When scandium-doped monoclinic ZrO2, S.G. P21/c, 6.25% cation-site doping, O-site vacancies 1.56% compensating and 1.56% uncompensated (zero external stress, random alloy modelled by one Zr30Sc2O62 SQS) is calculated with PBEsol (remark: not checked against measurements), the εr^S (static, mean) is 20.3, the ε∞ (mean) is 5.45, the minimum principal value of the static relative permittivity tensor at fixed strain is 17.1, the intermediate principal static dielectric constant at constant strain is 21.2 and the ε_max^S (static, largest principal value) is 22.8.
We ran LDA on perovskite CaTiO3 with 2 Zr for Ti in 8 formula units (one quasi-random cell, stress-free, space group P21, pseudocubic axes a ≤ b ≤ c, single domain at 0 K and fixed strain) (remark: the same calculation in r2SCAN+rVV10 missed its lab check; functionals give different space groups; r2SCAN+rVV10 overestimates undoped CaTiO3's permittivity) and found that its avg. static dielectric constant κ is 134, its static k-value in the a direction is 212, its static permittivity in the b direction is 72.8 and its static k value in the c direction is 116.
We ran r2SCAN on tetragonal (P42/nmc) ZrO2 with N on 3.12% of the anion sites and compensating vacancies on 1.56% of the O sites (clamped to the polar phase's (001) plane at -2% biaxial strain, in its own lowest orientation, Zr32O61N2 cell) (remark: the same calculation in r2SCAN+rVV10 missed its lab check) and found that its εr^S (static, mean) is 46.9, its zero-frequency relative permittivity along the film normal at constant strain, with the tetrad axis parallel to the normal is 19.4, its minimum principal value of the static relative permittivity tensor at fixed strain is 19.4, its intermediate principal static dielectric constant at constant strain is 52.5 and its ε_max^S (static, largest principal value) is 68.8.
When monoclinic (P21/c) Hf0.5Zr0.5O2 with Al on 6.25% of the cation sites, Gd on 6.25% of the cation sites and compensating vacancies on 3.12% of the O sites (stress-free, one quasi-random Hf14Zr14Al2Gd2O62 cell) is calculated with PBEsol (remark: a more distorted form of the stress-free monoclinic phase is lower), the εr^S (static, mean) is 19.8, the minimum principal value of the static relative permittivity tensor at fixed strain is 16.9, the intermediate principal static dielectric constant at constant strain is 19.9 and the ε_max^S (static, largest principal value) is 22.8.
We ran PBEsol on vacancy-compensated Mg-doped Pca2₁ ZrO2, Mg on 3.12% of cation sites and vacancies on 1.56% of O sites ((111) film, +1% biaxial strain, one Zr31MgO63 SQS) (remark: not checked against measurements) and found that its εr^S (static, mean) is 27.5, its κ along the surface normal of the film (static, fixed strain) is 27.2, its ε∞ (mean) is 5.42, its low-frequency dielectric constant along [100], the long axis, at constant strain is 22.9, its static dielectric constant along b at fixed strain is 29.8 and its polar-axis (c) static dielectric constant, strain-clamped is 29.7.
When a rutile TiO2/ZrO2 (110) superlattice (3 and 1 cation planes in turn, stress-free, space group Pm, the ideal rutile cell's axes a ≤ b, single domain at 0 K and fixed strain) is calculated with r2SCAN+rVV10 with PBEsol's Born charges and ε∞ (remark: this method missed its lab check; the rutile cell can't hold a distortion that may lower it; functionals give different space groups; the cell is polar, so this may be a frozen ferroelectric's response; undoped rutile TiO2 comes out much too soft), the avg. static dielectric constant κ is 105, the out-of-plane static dielectric constant is 107, the static k-value in the a direction is 69.7, the static permittivity in the b direction is 69.7 and the static k value in the c direction is 174.
When the tetragonal polymorph of HfO2 (P42/nmc) with carbon replacing 3.12% of the host cations (zero external stress, random alloy modelled by one Hf31CO64 SQS) is calculated with r2SCAN (remark: the same calculation in r2SCAN+rVV10 missed its lab check; the tetragonal cell is distorted, and is tetragonal only on average), the εr^S (static, mean) is 29.7, the minimum principal value of the static relative permittivity tensor at fixed strain is 18.9, the intermediate principal static dielectric constant at constant strain is 32.8 and the ε_max^S (static, largest principal value) is 37.3.
When vacancy-compensated Lu-doped Pca2₁ ZrO2, Lu on 6.25% of cation sites and vacancies on 1.56% of O sites (zero external stress, random alloy modelled by one Zr30Lu2O63 SQS) is calculated with r2SCAN+rVV10, the εr^S (static, mean) is 24.9, the low-frequency dielectric constant along [100], the long axis, at constant strain is 21.0, the static dielectric constant along b at fixed strain is 26.1 and the polar-axis (c) static dielectric constant, strain-clamped is 27.5.
When the anatase polymorph of TiO2 with 1 O-site vacancy and substitution of 2 Ti by Al per 16 formula units (single quasirandom P1 supercell at zero stress, a ≤ b along the ideal anatase axes, single-domain state at 0 K with strain held fixed) is calculated with LDA (remark: the same calculation in r2SCAN+rVV10 missed its lab check), the avg. static dielectric constant κ is 32.7, the static k-value in the a direction is 37.2, the static permittivity in the b direction is 38.7 and the static k value in the c direction is 22.2.
When Ba-doped SrTiO3 perovskite (1 Ba replacing Sr per 4 f.u.) ((001) film at +2% biaxial strain, space group Pm, pseudocubic axes a ≤ b, single domain at 0 K and fixed strain) is calculated with PBEsol (remark: the same calculation in r2SCAN+rVV10 missed its lab check; functionals give different space groups; for one orientation of the dopants; the cell is polar, so this may be a frozen ferroelectric's response; omits the quantum motion that keeps real SrTiO3 non-polar), the avg. static dielectric constant κ is 71.1, the total (electronic + ionic) out-of-plane dielectric constant is 104, the static k-value in the a direction is 53.4, the static permittivity in the b direction is 55.6 and the static k value in the c direction is 104.
When perovskite BaZrO3 ((111) film at -2% biaxial strain, space group P-1, pseudocubic axes a ≤ b ≤ c, single domain at 0 K and fixed strain) is calculated with LDA (remark: not checked against measurements), the avg. static dielectric constant κ is 40.6, the total (electronic + ionic) out-of-plane dielectric constant is 42.0, the static k-value in the a direction is 40.9, the static permittivity in the b direction is 41.2 and the static k value in the c direction is 39.8.
We ran r2SCAN on beryllium-doped ZrO2, monoclinic P21/c polymorph, 3.12% cation-site substitution, 1.56% of O sites vacant as compensation (epitaxially strained to the (001) plane of the polar phase at 0% biaxial strain, in its own lowest-energy orientation, single Zr31BeO63 SQS) (remark: not checked against measurements) and found that its εr^S (static, mean) is 20.0, its clamped static out-of-plane κ for the long axis along the film normal and the 2-fold axis in the film plane is 16.7, its ε∞ (mean) is 4.79, its minimum principal value of the static relative permittivity tensor at fixed strain is 16.5, its intermediate principal static dielectric constant at constant strain is 21.7 and its ε_max^S (static, largest principal value) is 21.9.